## monoclinic HfO2, Co at an interstitial site, charge 0, spin 1/2, about C1 symmetry, nucleus: Hf with 7 O at 2.10 to 2.26 Å and 1 Co at 2.75 Å, 2.75 Å from the atom with the most spin
PBEsol on HSE06 geometries results
remark: hardly checked against measurements for such a metal; the orbital term is left out, and may be large; the isotropic part lacks core polarization
isotropic ¹⁷⁷Hf hyperfine coupling a: -2.75 MHz
axial ¹⁷⁷Hf hyperfine coupling b (A∥ = a + 2b): -1.33 MHz